Simulation summary

[AM05] Mg2SnO4 (space group Pbam): atomic volume = 11.5 Å3/atom
[DFT-r2SCAN] Ti2Si3C5 (space group R3m, #160), ε_biax = -2.4% in the (0001) plane: directional harmonic mean hole mass ⟨1/m_h*⟩⁻¹ = 0.733 mₑ, ΔE vs. the undeformed cell = 19.59 meV/atom, average in-plane normal stress (+ tensile, − compressive) = -11.81 GPa
[DFT-PBE] In4Cu (space group I4/mmm, #139), uniaxial strain ∥ [100]: -3%: cell parameter along the c axis = 22.16 Å, crystal density = 7.355 g/cc, mean nearest-neighbor separation = 3.003 Å, minimum first-shell distance around Cu = 2.870 Å, maximum first-shell bond length around copper = 2.870 Å, average strain perpendicular to the loading direction = 1.550 %
[DFT-PBE] ordered Ge0.7Si0.3 (space group R3m, #160), ε_biax = -0.5% in the (11-20) plane: cell parameter along the c axis = 48.73 Å, crystal density = 4.378 g/cc, mean nearest-neighbor separation = 2.422 Å, minimum first-shell distance around Ge = 2.418 Å, maximum first-shell bond length around germanium = 2.482 Å, out-of-plane strain normal to (11-20) = 0.211 %